DFT-LDA predicts that a 2D sheet of rhombohedral SnBiSbTe4 in R3m (1-layer-thick film) has an ionization potential of 5.2 eV.

HSE gives the (100) face of matlockite (PbFCl) (thickness t = 4.1 Å) an ionization potential of 7.7 eV.

GGA-PBEsol predicts that orthorhombic SnGeSi(100) in Imm2 (4.1 Å layer with hydrogen surface passivation) has an ionization potential of 4.9 eV.

GGA-PBE predicts that rhombohedral Ga3Al2Sb5(11-20) in R3m (thickness t = 8.8 Å) has an ionization potential of 4.7 eV.